Calculated properties

With PBEsol on r2SCAN+rVV10 geometries, we obtain for a hexagonal wurtzite Al0.67Sc0.33N(0001) slab between the Ti-terminated (111) surfaces of two TiN electrodes shorted together (8 cation planes thick, ordered alloy with zigzag chains of the rarer cation, rock-salt TiN strained to fit the film, abrupt single-domain model, with 1/3 N removed for each outermost cation at its top interface) (remark: not checked against measurements; the electrode is strained by up to 5.6%) an E_up − E_down per unit area of -0.01 J/m^2.
Calculations on a T-phase (P4mm) PbTiO3 (001) layer between two grounded Pd (001) contacts (16 cation planes thick, ending in TiO2 below and PbO above, fcc Pd strained to fit the film, abrupt single-domain model) with r2SCAN+rVV10 (remark: not checked against measurements) yield an E_up − E_down per unit area of -0.91 J/m^2.
With PBEsol on r2SCAN+rVV10 geometries, we obtain for a short-circuited capacitor of tetragonal P4mm PbTiO3(001) with Rh-terminated RhAl(001) electrodes (16 cation planes thick, ending in TiO2 below and PbO above, CsCl-type RhAl strained to fit the film, abrupt single-domain model) (remark: not checked against measurements; the electrode is strained by up to 7.8%) an E_up − E_down per unit area of -0.57 J/m^2.
With r2SCAN+rVV10, we obtain for a shorted capacitor of polar (Pca21) Hf0.5Zr0.5O2 (001) on W(110) and under Mo(110) (8 cation planes thick, ordered alloy, bcc W and bcc Mo strained to fit the film, abrupt single-domain model, polarization counted from cubic fluorite) (remark: not checked against measurements) an E_up − E_down per unit area of 0.16 J/m^2 and a top-electrode voltage at which both polarization states are equally stable (to first order) of -0.14 V.